Calculated properties

According to r2SCAN+rVV10, C16H14N2O3S (No. 2) has a mean Bader basin volume (C) of 10.4 Å³, a mean Bader basin volume (H) of 6.0 Å³, a mean Bader basin volume (O) of 16.4 Å³, a mean Bader basin volume (N) of 15.0 Å³ and a mean Bader basin volume (S) of 5.5 Å³.